ordered Zr0.5Ti0.5TaSi4 (space group No. 38), neutral interstitial H (H_i), 36-atom cell / HSE12 / mean density of states in a window of roughly ±0.4 eV centred on EF 0.322 states/eV per atom
BiGaO3 (space group No. 26) / PBEsol / aggregate shear-wave velocity VS 2.489 km/s / Debye temperature from elastic constants 352.9 K
gasparite-(La) (lanthanum arsenate) / GW (G0W0@r2SCAN) / theoretical maximum bandgap in the neighbourhood of the Fermi energy 7.159 eV / theoretical occupied-unoccupied gap 7.159 eV
WRu5 (space group No. 189) / MACE-MPA-0 (machine-learned potential) / ΔHf -0.03 eV atom⁻¹
Pt2Ni8Ga (space group No. 12), (110) surface plane, 3.5 Å film / PBEsol / magnetic moment 0.50 μB per atom
LaPd4Al (space group Cmmm), neutral La interstitial, 36-atom cell, from the pure elements / HSE06 (remark: doubtful: it includes the strain energy of another functional's geometry) / defect formation energy 2.07 eV
RbAgS3, (001) film, about 10 Å thick (on the ordered crystal's own axes), with Te for the outermost S / HSE06 / ionization potential (IP) 5.29 eV
Ta3VIr2Co4 (space group No. 38) / PET-OMat-S (machine-learned potential) / compression modulus 240 GPa